{"compound": "lutetium fluoride", "space_group": "P-3m1", "system": "(10-10) facet, 6.6 Å slab", "method": "PBE+D3(BJ)", "ionisation energy [eV]": 8.82}
{"compound": "6R-tantalum diselenide", "system": "atomically thin sheet, 1 layer thick", "method": "r²SCAN", "remark": "doubtful: it includes the strain energy of another functional's geometry", "formation energy per atom [eV per atom]": -0.88}
{"compound": "ScAlN2", "space_group": "P4/mmm", "method": "HSE", "remark": "doubtful: it includes the strain energy of another functional's geometry", "energy relative to the composition-weighted average of ScN and AlN in their Fm-3m forms [meV atom⁻¹]": 204.4}
{"compound": "Pt2GeSi", "system": "(100) film, about 7 Å thick ({110} on the underlying tetragonal axes), with Zr for the outermost Ge", "method": "GGA-PBEsol", "DOS within ~0.2 eV of EF [states/eV per atom]": 0.390}
{"compound": "NiAs-type PtSb", "space_group": "P6_3/mmc", "system": "Ga_Pt, 1 of 16 replaced", "method": "GGA-PBE", "DOS within ~0.4 eV of EF [states/eV per atom]": 0.483}
{"compound": "ThNi2", "space_group": "Fd-3m", "system": "neutral B_i, in the thorium-rich limit, using a cell of 24 atoms", "method": "r2SCAN+rVV10", "formation energy E_f [eV]": 0.33}
{"compound": "TiMoN2", "space_group": "P-3m1", "system": "(10-10) facet, 9.7 Å slab", "method": "LDA", "surface energy σ [J m⁻²]": 2.44}
{"compound": "Ge3Si", "space_group": "P3m1", "system": "neutral V_Ge (site 8 of 9), supercell size: 48 atoms", "method": "GGA-PBEsol", "average outward displacement of the defect's nearest neighbors [angstrom]": -0.350, "maximum change in position of a host atom [angstrom]": 0.399}